{"formula": "α-cristobalite SiO2(101) with 4.9 Q³ silanols/nm²", "case": "C atom (in C2H2; bonded to H and C, and to O of the surface) of reacted C2H2 (turned into C2H3O (with OH from the slab, on Si)), areal coverage of 0.61 per square nanometer", "xc": "PBEsol ΔSCF on r²SCAN+rVV10 geometries", "remark": "not checked against measurements; other products may be lower", "C 1s XPS chemical shift vs. C bonded to both H and C in the free C2H2 molecule [eV]": 0.65}